Simulation summary

Calculations on a surface N atom (bonded to 4 Ga; 2.6 Å below the surface's top heavy atom; one of 6 alike) of GaN(10-10) with one OH on each surface Ga atom and one H on each surface N atom with r2SCAN on r2SCAN+rVV10 geometries yield an initial-state Bader charge of N (no core hole) of -1.61 e and a Bader charge of N with the core hole (hole charge included) of -1.34 e.

Calculations on a surface N atom (bonded to 2 H, and to Si of the adsorbate; accepting an H bond from N, donating an H bond to N; 0.9 Å above the adsorbate-free surface's top heavy atom) beside reacted SiCl2 (turned into Cl2H2NSi (with NH2 from the slab, on Si)) on β-Si3N4(0001) termination carrying 6.0 NH2 + 6.0 NH per nm² (coverage 0.67 × 10¹⁴ cm⁻²) with r2SCAN on r2SCAN+rVV10 geometries (remark: other products may be lower) yield an initial-state Bader charge of N (no core hole) of -1.65 e and a Bader charge of N with the core hole (hole charge included) of -1.46 e.

With r2SCAN meta-GGA, we obtain for As on Al's site in wurtzite AlN (space group P63mc) (charge +2) an avg. Bader charge (4 N sites, 1.8 Å from defect center) of -1.98 e, a Q_N (Bader, single atom at r = 3.1 Å from the defect centre) of -2.39 e, an avg. Bader charge (10 Al sites, 3.1 Å from defect center) of 2.40 e and an avg. Bader charge (2 Al sites, 3.2 Å from defect center) of 2.40 e.

With r2SCAN meta-GGA, we obtain for O on N's site next to a vacancy of B in h-BN (space group P63/mmc) (at the measured lattice, charge -2) a Q_N (Bader, single atom at r = 3.0 Å from the defect centre) of -2.20 e, an avg. Bader charge (3 N sites, 3.1 Å from defect center) of -2.22 e, an avg. Bader charge (3 B sites, 3.2 Å from defect center) of 2.23 e, a Q_B (Bader, single atom at r = 3.6 Å from the defect centre) of 2.21 e, a Q_N (Bader, single atom at r = 3.6 Å from the defect centre) of -2.21 e and an avg. Bader charge (2 N sites, 4.0 Å from defect center) of -2.20 e.